DFT results

Q: What does PBEsol ΔSCF on r²SCAN+rVV10 geometries give for a C atom (in C12H28HfO4; bonded to H, O and 2 C; C-O 1.48 Å, C-C 1.51 Å) of reacted Hf(OiPr)4 (split into C9H21HfO3 (on O) and C3H7O (on Si)) on amorphous SiO2 with 4.1 OH per nm² (coverage 0.34 per nm²) (remark: not checked against measurements; one small patch, and a learned potential made the glass; the surface is metastable, as it has a lower form; other products may be lower)?
A: The core-level C 1s binding-energy shift (relative to C bonded to H, O and 2 C in gaseous Hf(OiPr)4) is 0.29 eV.